Simulation summary

r²SCAN predicts that cobalt interstitial in amorphous Zn2SiO4 (q = +2, cell-to-cell mean) (remark: a learned potential made the glass) has a Bader charge of cobalt (Co) at the saddle point of the diffusion hop of 1.29 e, a total magnetization at the diffusion saddle point of 3 μB, a d_min(Co–X), X = any atom, migration saddle point of 1.93 angstrom and a network deformation energy of the glass in the activated state of the diffusion hop of 3.01 eV.